DFT results

melt-quenched amorphous InGaZnO$_{4}$ (quench rate 3 K/ps), 11 O atoms (those within 4 Å of the defect) at an O vacancy holding one H (charge +1; as H on metal; the missing O was bonded to 1 In, 1 Ga and 1 Zn; nearest metals Ga at 1.9 Å, Zn at 1.9 Å, In at 2.2 Å, Ga at 3.5 Å and Ga at 3.5 Å) by DFT (r2SCAN) (remark: not checked against measurements; a learned potential made the glass; without the cell's charged background, about 0.2 eV higher per unit of positive charge) => mean initial-state O 1s binding-energy shift (relative to the same atoms without the defect) 0.15 eV
amorphous In-Ga-Zn oxide (In:Ga:Zn = 1:1:2), 10 O atoms (those within 4 Å of the defect) at interstitial H (charge -1; as H on metal; nearest metals Zn at 1.7 Å, In at 2.0 Å, In at 2.8 Å, Zn at 3.1 Å and Ga at 3.4 Å) by DFT (r2SCAN) (remark: not checked against measurements; a learned potential made the glass; usually not the lowest form at this charge; without the cell's charged background, about 0.2 eV higher per unit of positive charge) => mean initial-state O 1s binding-energy shift (relative to the same atoms without the defect) -0.15 eV
In-Ga-Zn oxide (amorphous, 2:1:1 metal atomic ratio), 15 O atoms (those within 4 Å of the defect) at an O vacancy holding one H (charge -1; as H on metal; the missing O was bonded to 1 Ga and 2 Zn; nearest metals Zn at 1.6 Å, Ga at 1.6 Å, Zn at 2.6 Å, Zn at 2.7 Å and Zn at 3.4 Å) by DFT (r2SCAN) (remark: not checked against measurements; a learned potential made the glass; it may ionize in a larger cell; metals trap two of the electrons, and in HSE06 such forms are almost never as stable as charge +1; without the cell's charged background, about 0.2 eV higher per unit of positive charge) => mean initial-state O 1s binding-energy shift (relative to the same atoms without the defect) -0.13 eV
In-Ga-Zn oxide (amorphous, 1:1:4 metal atomic ratio), 13 non-hydroxyl O atoms (those within 4 Å of the defect) at interstitial H (charge -1; as a hydroxyl; nearest metals Ga at 2.4 Å, Ga at 2.6 Å, Ga at 2.6 Å, Zn at 2.7 Å and Zn at 2.8 Å) by DFT (r2SCAN) (remark: not checked against measurements; a learned potential made the glass; it may ionize in a larger cell; metals trap two of the electrons, and in HSE06 such forms are almost never as stable as charge +1; includes a lasting rearrangement of the glass; without the cell's charged background, about 0.2 eV higher per unit of positive charge) => mean initial-state O 1s binding-energy shift (relative to the same atoms without the defect) 0.05 eV
In-Ga-Zn oxide (amorphous, 3:2:1 metal atomic ratio), 12 O atoms (those within 4 Å of the defect) at an O vacancy (charge 0; the missing O was bonded to 2 In, 1 Ga and 1 Zn; nearest metals Ga at 1.5 Å, In at 2.1 Å, In at 2.6 Å, Zn at 2.9 Å and Zn at 3.0 Å) by DFT (r2SCAN) (remark: not checked against measurements; a learned potential made the glass) => mean initial-state O 1s binding-energy shift (relative to the same atoms without the defect) -0.03 eV
In-Ga-Zn oxide (amorphous, 1:3:2 metal atomic ratio), 12 O atoms (those within 4 Å of the defect) at interstitial H (charge -1; as H on metal; nearest metals Zn at 1.6 Å, Ga at 1.9 Å, Ga at 2.7 Å, Zn at 2.7 Å and Zn at 3.6 Å) by DFT (r2SCAN) (remark: not checked against measurements; a learned potential made the glass; usually not the lowest form at this charge; without the cell's charged background, about 0.2 eV higher per unit of positive charge) => mean initial-state O 1s binding-energy shift (relative to the same atoms without the defect) -0.29 eV
amorphous In-Ga-Zn oxide (In:Ga:Zn = 1:4:1), 12 O atoms (those within 4 Å of the defect) at an O vacancy (charge 0; the missing O was bonded to 1 In, 2 Ga and 1 Zn; nearest metals Ga at 1.5 Å, Zn at 1.7 Å, Ga at 2.3 Å, In at 2.3 Å and Ga at 3.5 Å) by DFT (r2SCAN) (remark: not checked against measurements; a learned potential made the glass) => mean initial-state O 1s binding-energy shift (relative to the same atoms without the defect) 0.05 eV
amorphous In-Ga-O with In:Ga = 1:2, 12 O atoms (those within 4 Å of the defect) at an O vacancy holding one H (charge +1; as H on metal; the missing O was bonded to 1 In and 2 Ga; nearest metals Ga at 1.7 Å, In at 2.2 Å, Ga at 2.4 Å, In at 3.2 Å and Ga at 3.6 Å) by DFT (r2SCAN) (remark: not checked against measurements; a learned potential made the glass; without the cell's charged background, about 0.2 eV higher per unit of positive charge) => mean initial-state O 1s binding-energy shift (relative to the same atoms without the defect) 0.15 eV